We ran r²SCAN+rVV10 on trigonal PaGaKCl₆ (No. 163) and found that its local magnetic moment on Pa is 0.93 μB.

When orthorhombic Co₆FeTi₅ (No. 71) is calculated with DFT (r2SCAN), the local magnetic moment on Fe is 3.22 μB.

We ran r²SCAN+U on cubic Pt₂Co₂O₇ (No. 227) and found that its local magnetic moment on Co is 2.43 μB and its local magnetic moment on Pt is -0.14 μB.

When monoclinic plutonium tribromide (PuBr₃) (No. 12) is calculated with r²SCAN+rVV10, the local magnetic moment on Pu is 4.80 μB.

When tetragonal ZnRh₉Co₂ (No. 123) is calculated with DFT (r2SCAN), the local magnetic moment on Co is 2.28 μB.

When monoclinic Ni₅CuBr₁₂ (No. 12) is calculated with r²SCAN+U+rVV10, the local magnetic moment on Cu is -0.51 μB.

When KCuMnSe2S (Cmcm) is calculated with DFT (r2SCAN), the local magnetic moment on Cu is -0.15 μB, the local magnetic moment on Mn is 3.69 μB, the local magnetic moment on Se is -0.13 μB and the local magnetic moment on S is -0.13 μB.

We ran DFT (r2SCAN) on cubic PdNi₂S₄ (No. 227) and found that its local magnetic moment on Ni is 0.18 μB and its local magnetic moment on Pd is -0.06 μB.

When monoclinic UYSr₂O₆ (No. 14) is calculated with r²SCAN+U, the local magnetic moment on U is 0.90 μB.

We ran DFT (r2SCAN) on cubic NpRbO₃ (No. 221) and found that its local magnetic moment on Np is 1.84 μB and its local magnetic moment on O is -0.07 μB.

We ran r²SCAN+U on trigonal NpScLaO₆ (No. 163) and found that its local magnetic moment on Np is 1.05 μB and its local magnetic moment on O is -0.05 μB.

When CeCo3B2 (P6/mmm) is calculated with DFT (r2SCAN), the local magnetic moment on Ce is 0.54 μB.